{"compound": "CdSe(0001) with a Hf2Ga3 overlayer", "method": "r²SCAN with HSE06 band edges", "remark": "this method failed its lab check", "n-type Schottky barrier [eV]": -0.28, "p-type Schottky barrier [eV]": 1.70}
{"compound": "Pt/GaN junction, Pt(311) on GaN(10-10), with Si_Ga at the interface", "system": "2.02×10¹⁴ per cm²", "method": "r2SCAN", "remark": "a lone dopant may differ; an idealized interface; this method failed its lab check on Si and Ge", "Schottky barrier height for electrons, φ_Bn [eV]": 0.82, "φ_B,p [eV]": 1.54}
{"compound": "ZrRuSi on diamond(111)", "method": "r²SCAN with HSE06 band edges", "remark": "this method failed its lab check", "n-type Schottky barrier [eV]": 4.15, "p-type Schottky barrier [eV]": 1.15}
{"compound": "P42/nmc Nb4O5(101) on Fm-3m ThO2(111)", "method": "r²SCAN+rVV10 with HSE06 band edges", "remark": "this method failed a lab check: a barrier's change between two metals on one substrate", "n-type Schottky barrier [eV]": 1.94, "p-type Schottky barrier [eV]": 4.09}
{"compound": "film of Mo(110) on YTaO4(010) (M′-fergusonite structure)", "method": "r²SCAN+rVV10 with HSE06 band edges", "n-type Schottky barrier [eV]": 0.86}
{"compound": "Ge→In substitution at the NiGe(001)/Ge(001) junction interface", "system": "1.03×10¹⁴ per cm²", "method": "r2SCAN", "remark": "the Fermi level reaches a band edge; an idealized interface; this method failed its lab check", "Schottky barrier height for electrons, φ_Bn [eV]": 0.39, "φ_B,p [eV]": -0.04}
{"compound": "R-3m Bi4Se3(0001) on Pmc21 AlGaN2(100) [wurtzite (11-20)]", "method": "r²SCAN+rVV10 with HSE06 band edges", "remark": "this method failed a lab check: a barrier's change between two metals on one substrate", "n-type Schottky barrier [eV]": 2.27, "p-type Schottky barrier [eV]": 2.12}
{"compound": "c-BN(001) with a Ca2N overlayer", "method": "r²SCAN with HSE06 band edges", "remark": "this method failed its lab check", "n-type Schottky barrier [eV]": 2.38, "p-type Schottky barrier [eV]": 3.40}
{"compound": "Fm-3m Rh(111) on P-6m2 InSe(0001)", "method": "r²SCAN+rVV10 with HSE06 band edges", "remark": "this method failed a lab check: a barrier's change between two metals on one substrate", "n-type Schottky barrier [eV]": 0.08, "p-type Schottky barrier [eV]": 1.02}
{"compound": "BP(001) with a Ba overlayer", "method": "r²SCAN with HSE06 band edges", "remark": "this method failed a lab check: a barrier's change between two contacts on one III–V crystal; this method failed a lab check: a barrier's change between two nitrides or other such compounds on Si or Ge", "n-type Schottky barrier [eV]": 1.16, "p-type Schottky barrier [eV]": 0.79}
{"compound": "Sn on GaN(0001)", "method": "r²SCAN with HSE06 band edges", "remark": "this method failed its lab check", "n-type Schottky barrier [eV]": 0.81, "p-type Schottky barrier [eV]": 2.34}
{"compound": "ZnSe(001) with a Ti2Pd overlayer", "method": "r²SCAN with HSE06 band edges", "remark": "this method failed its lab check", "n-type Schottky barrier [eV]": 0.72, "p-type Schottky barrier [eV]": 1.57}
{"compound": "Pd(111) contact to Ta2O5(100)", "method": "r²SCAN+rVV10 with HSE06 band edges", "remark": "this method failed a lab check: a barrier's change between two metals on one substrate", "n-type Schottky barrier [eV]": 1.00, "p-type Schottky barrier [eV]": 3.68}
{"compound": "CdS(000-1) with a Ba overlayer", "method": "r²SCAN with HSE06 band edges", "remark": "this method failed a lab check: a barrier's change between two contacts on one III–V crystal; this method failed a lab check: a barrier's change between two nitrides or other such compounds on Si or Ge", "n-type Schottky barrier [eV]": -0.24, "p-type Schottky barrier [eV]": 2.41}
{"compound": "TiAl2 on AlP(110)", "method": "r²SCAN with HSE06 band edges", "remark": "this method failed its lab check", "n-type Schottky barrier [eV]": 0.53, "p-type Schottky barrier [eV]": 1.72}
{"compound": "Si(111) with an Ag3In overlayer", "method": "r²SCAN with HSE06 band edges", "remark": "this method failed its lab check", "n-type Schottky barrier [eV]": 0.76, "p-type Schottky barrier [eV]": 0.36}
{"compound": "P_As at the TiN(001)/In0.5Ga0.5As(001) interface", "system": "1.44×10¹⁴ per cm²", "method": "r2SCAN", "remark": "the Fermi level reaches a band edge; an idealized interface; this method failed its lab check on Si and Ge", "Schottky barrier height for electrons, φ_Bn [eV]": -0.28, "φ_B,p [eV]": 0.57}
{"compound": "H-terminated diamond(110) with an YSi overlayer", "method": "r²SCAN with HSE06 band edges", "remark": "this method failed its lab check", "n-type Schottky barrier [eV]": 4.91, "p-type Schottky barrier [eV]": 0.38}
{"compound": "VIr3(110) contact to cubic CdSe(110)", "method": "r²SCAN+rVV10 with HSE06 band edges", "remark": "this method failed a lab check: a barrier's change between two metals on one substrate", "n-type Schottky barrier [eV]": -0.21, "p-type Schottky barrier [eV]": 1.60}
{"compound": "1L-WSSe (S side down) supported on Ni(100)", "method": "r²SCAN+rVV10 with HSE06 band edges", "remark": "this method failed a lab check: a barrier's change between two contacts, against spectra", "n-type Schottky barrier [eV]": 0.701, "p-type Schottky barrier [eV]": 1.229}
{"compound": "Pt in place of Mo at the interface of MoSi2(001) on Si(110)", "system": "1.59×10¹⁴ per cm²", "method": "HSE06", "remark": "a lone dopant may differ; an idealized interface; the same calculation in r2SCAN failed its lab check", "Schottky barrier height for electrons, φ_Bn [eV]": 0.75, "φ_B,p [eV]": 0.40}
{"compound": "Si(110) with a V5Si3 overlayer, with segregated Te", "method": "r²SCAN with HSE06 band edges", "remark": "this method failed its lab check", "n-type Schottky barrier [eV]": 0.26, "p-type Schottky barrier [eV]": 0.85}
{"compound": "Si(110) with a Sb overlayer", "method": "r²SCAN with HSE06 band edges", "n-type Schottky barrier [eV]": 0.45, "p-type Schottky barrier [eV]": 0.67, "expt.": "Sb on Si: Schottky barrier for electrons 0.3 eV (100 to 200 K, n-type, polycrystalline contact, (111) and (100) faces, C-V), Schottky barrier for holes 0.73 eV (p-type, polycrystalline contact)"}
{"compound": "TiW(100) [bcc (100)] contact to LaSF(001)", "method": "r²SCAN+rVV10 with HSE06 band edges", "remark": "this method failed a lab check: a barrier's change between two metals on one substrate", "n-type Schottky barrier [eV]": -0.29, "p-type Schottky barrier [eV]": 2.64}